Calculations on a (111) slab of L12 FeNi₃ (6.0 Å slab) with DFT-PBEsol yield a specific surface energy of 2.4 J/m^2. With DFT-PBEsol, we obtain for a (010) slab of HfTiN₂ (Pmmn) (8.7 Å slab) a specific surface energy of 1.6 J/m^2. With DFT (r2SCAN), we obtain for a (001) slab of rutile MoO₂ (6.7 Å slab) (remark: doubtful: it includes the strain energy of another functional's geometry) a specific surface energy of 1.6 J/m^2. With optB88-vdW, we obtain for the (010) surface of Ge5SSe2Te2 (Cm) (6.0 Å film) (remark: doubtful: it includes the strain energy of another functional's geometry) a specific surface energy of 0.5 J/m^2. With PET-OMat-S (machine-learned potential), we obtain for the (001) surface of orthorhombic PtSi (Pnma) (12.0 Å film) a specific surface energy of 1.4 J/m^2. With PBE+D3(BJ), we obtain for a (101̄0) slab of NiAs-type SnCu (14.2 Å slab) a specific surface energy of 1.2 J/m^2. With DFT-PBEsol, we obtain for a (112̄0) slab of CdZn₄S₅ (R3m) (5.8 Å slab) a specific surface energy of 0.5 J/m^2. With AM05, we obtain for a (100) slab of HfTiO₄ (P4̄2₁m) (7.1 Å slab) (remark: doubtful: it includes the strain energy of another functional's geometry) a specific surface energy of 1.1 J/m^2.